Task: estimate the DD-RSH-CAM result for interstitial Au in zinc-blende ZnSe (space group F-43m).
Answer: d_min(Au–Se), q = +1 2.41 angstrom, d_min(Au–Se), q = 0 2.38 angstrom and d_min(Au–Zn), q = -1 2.46 angstrom